formula & space group & functional & result \\
\hline
zabuyelite (dilithium carbonate) & - & r2SCAN & elastic tensor component C$_{11}$ 141 GPa; elastic tensor component C$_{12}$ 61.0 GPa; elastic tensor component C$_{13}$ 45.2 GPa; elastic tensor component C$_{22}$ 160 GPa; elastic tensor component C$_{23}$ 29.7 GPa; elastic tensor component C$_{33}$ 54.3 GPa \\
Cu2ZnO4 & Fd-3m & HSE06 & calculated band gap 1.61 eV \\